Calculated properties

Crystal, Symmetry, System, Functional, Remark, Substitution energy [eV]
GaAl2Sb3, P3m1, "P incorporated on the Sb sublattice (next to 1 Al and 3 Ga), site fraction 1/12", r2SCAN, -, -0.18
chalcopyrite CuInS2, I-42d, "Ni substituting for Cu, 1 in 8", revPBE, doubtful: it includes the strain energy of another functional's geometry, 0.55
A15 Nb3Ge, Pm-3n, "Sb substituting for Ge, 1 in 8", r2SCAN+rVV10, doubtful: it includes the strain energy of another functional's geometry, -0.08
ordered Ge0.125Si0.875, R3m, "As incorporated on the Ge sublattice, biaxial ε_∥ = +1% in (0001) ({111} in cubic indices), 1/4 substitution", r2SCAN, doubtful: it includes the strain energy of another functional's geometry, 0.45
LaCu2Si2, I4/mmm, "As incorporated on the Si sublattice, site fraction 1/10", revPBE+D3(BJ), doubtful: it includes the strain energy of another functional's geometry, -0.38
ScHf5, P-62m, "Zr incorporated on the Sc sublattice, site fraction 1/6", r2SCAN, doubtful: it includes the strain energy of another functional's geometry, 0.01
NaNbO3, R3c, "F substituting for O, 1 in 18", PBE, -, -0.64
TiSnS3Se, P3m1, "N incorporated on the S sublattice (site 1 of 3), +1.6% biaxial strain in the (0001) plane, 1/12 doping", PBE+D3(BJ), -, 2.80
LuSc3N4, R-3m, "Cd incorporated on the Sc sublattice (site 1 of 2), site fraction 1/12", rev-vdW-DF2, doubtful: it includes the strain energy of another functional's geometry, 6.54
nickel oxide, R-3m, "F incorporated on the O sublattice, site fraction 1/14", PBEsol, -, 0.45
gamma-copper(I) bromide, F-43m, "Mn incorporated on the Cu sublattice, site fraction 1/16", PET-OMat-S (machine-learned potential), -, 0.52
ordered MgS0.75Te0.25, Pm, "Bi incorporated on the Te sublattice (site 2 of 2), site fraction 1/4", PET-OMat-S (machine-learned potential), -, 2.39